| compound | case | functional | remark | result |
|---|---|---|---|---|
| splitting of adsorbed H₂ into 2 adsorbed hydrogen atoms on the rhodium (111) surface carrying 4.0 CHC species per square nanometer | surface cell area 1.01 nm² | optB88-vdW//rev-vdW-DF2 | not checked against measurements; the surface itself rearranges; an adsorbed state may be short-lived | reaction energy (each species adsorbed separately) -0.76 eV |
| cleavage of chlorine from surface-bound AlHCl, with AlH and Cl both staying adsorbed, on NiAl(100) terminated by aluminum | - | rev-vdW-DF2 | an earlier saddle may be higher | Al-Cl distance in the transition state (breaking bond) 3.05 Å; magnitude of the transition state's imaginary frequency (rigid slab) 47 cm-1; net Bader charge on the adsorbate in the transition state -1.22 e; zero-point correction to the forward barrier -0.01 eV |